Simulation summary

1. gaseous Te(OH)(OMe), name: hydroxo(methoxo)tellurium: ωB97X-D3(BJ) zero-point energy 1.523 eV, lowest harmonic wavenumber 98 cm-1, highest harmonic wavenumber 3863 cm-1